| formula | case | theory | remark | result |
|---|---|---|---|---|
| porous OSG (SiCOH) with CH3/Si = 2/3 (Si<sub>27</sub>C<sub>18</sub>O<sub>45</sub>H<sub>54</sub> cell) | reaction Si-CH3 + CH3OH → Si-OCH3 + CH4 of one molecule with one Si-CH3 bond, one bond chosen for a low TS, 1.84 Å long, coordination 3 O + 1 C at the attacked Si and 3 H + 1 Si at the leaving C, angles to the bond at that C 111°, 111°, 112° | r2SCAN+rVV10 | not checked against measurements; the glass is a bond-switching model | energy of the molecule beside the bond before it reacts (relative to the free gas and the empty glass) -0.57 eV |
| C vacancy with added H near the interface of nitrided SiO2 on the polar faces of 4H-SiC | nitrided SiO<sub>2</sub>/4H-SiC interface 1 (Si face, (0001)), 3.8 Å into the 4H-SiC | hybrid DFT (HSE06) | one site in one model; this method missed its lab check | isotropic Si-29 hyperfine coupling of the atom with the most spin (charge state +2) -115.6 MHz |
| W(NtBu)2(NMe2)2 adsorbed on a free monolayer of WS2 | coverage 0.72 per nm², intact | HSE06-D3//r2SCAN+rVV10 | not checked against measurements | adsorption energy (negative if bound) -1.28 eV |
| decomposition of Si<sub>2</sub>H<sub>6</sub>* to SiH<sub>3</sub>SiH<sub>2</sub>* + H* over Co/Si-terminated CoSi(100) in the presence of preadsorbed atomic chlorine (8.5 atoms/nm²) | lateral cell area: 1.17 nm² | rev-vdW-DF2 | this method missed its lab check on clean surfaces' barriers; the surface itself rearranges; it may split as it lands; the layer rearranges into a higher form than its reference, and a lower one may exist | activation barrier from the adsorbed reactant 1.12 eV |